Calculated properties

When LiCuO2 in P2_1/c, no. 14 is calculated with r2SCAN+U, the bulk modulus is 88 GPa. When MnS2 in I-42d, no. 122 is calculated with r2SCAN+rVV10, the largest atomic moment is 3.02 μB, the magnetisation is 0.55 T, the size of the spin polarisation at Fermi level is 100 % and the lead of parallel spins over the best other order is 56 meV per magnetic atom. As measured, MnS2 (Pa-3) has an ordered moment of 5 μB (for Mn, 4.2 K). We ran r2SCAN+rVV10 on Si2Sb3 in C2/m, no. 12 and found that its formation energy is 0.14 eV/atom. We ran r2SCAN+rVV10 on Y5Si3C in P6_3/mcm, no. 193 and found that its density is 4.52 g/cm³, its energy above competing phases is 48 meV/atom, its cohesive energy is 5.62 eV/atom and its states at Fermi level is 0.70 per eV per atom. When Ca6TiO8 in Fm-3m (no spin) is calculated with r2SCAN meta-GGA, the volume is 13.9 Å³/atom. When VPd5S in P4/mmm, no. 123 is calculated with r2SCAN meta-GGA, the shear modulus is 51 GPa and the Young's modulus is 137 GPa. When YMnNi2Ge2 in P-3m1, no. 164 is calculated with r2SCAN meta-GGA, the volume is 15.7 Å³/atom. When MgSnN2 in I-42d, no. 122 is calculated with r2SCAN meta-GGA, the formation energy is -0.48 eV/atom.